{"compound": "H-terminated Ge(001)-(2×1)", "system": "reaction Si2H6(g) + H* → SiH3* + SiH4(g) (exchange with a surface group; the molecule's Si atom gives one of its own H atoms to the leaving group, and takes the surface's) at a surface Sn atom next to Ge, in-plane supercell area 2.56 nm²", "method": "ωB97M-V//r²SCAN+rVV10 with a CCSD(T) cluster correction", "remark": "not checked against measurements", "activation barrier (from the adsorbed state) [eV]": 2.01, "transition-state energy (relative to the separated reactants) [eV]": 1.55, "reverse barrier (from the adsorbed products) [eV]": 2.30, "overall barrier (largest rise from any state to a later one, desorption included) [eV]": 2.01}
{"compound": "single Ta adatom on 3% biaxially tensile-strained Cu(111)", "method": "transition-state theory on RPBE with r²SCAN+rVV10's prefactor", "remark": "not checked against measurements; only a scale, as the barrier is under 3 kT", "rate per path of hopping in the easiest direction (25 °C) [s⁻¹]": 1.9e+11, "rate per path of hopping in the easiest direction (100 °C) [s⁻¹]": 3.2e+11, "rate per path of hopping in the easiest direction (250 °C) [s⁻¹]": 5.6e+11, "rate per path of hopping in the easiest direction (400 °C) [s⁻¹]": 7.6e+11}
{"compound": "a-GaZnO (Ga:Zn = 2:1)", "system": "O atom (bonded to 2 Ga and 1 Zn at 1.84 to 2.04 Å), pristine structure from quench run 4", "method": "r²SCAN with semicore states", "remark": "such values missed their lab check; a learned potential made the glass", "quadrupole coupling C_Q of ¹⁷O [MHz]": 5.07}
{"compound": "reactant complex of the gas-phase ligand exchange Rh(MeCp)(chd) + AlCl3 → Rh(chd)Cl + Al(MeCp)Cl2", "system": "singlet; chd: 1,3-cyclohexadiene", "method": "ωB97X-D3(BJ)", "entropy at 298 K and 1 bar relative to the separated reactants [J/(mol K)]": -170.4, "total Hirshfeld charge on the first reactant's atoms [e]": 0.36}